r2SCAN run on (110) cubic HfNb2Re surface in #225 finished: work function Φ = 4.39 eV
r2SCAN run on (100) orthorhombic Y3Pt4Si4 surface in #71 finished: work function Φ = 3.94 eV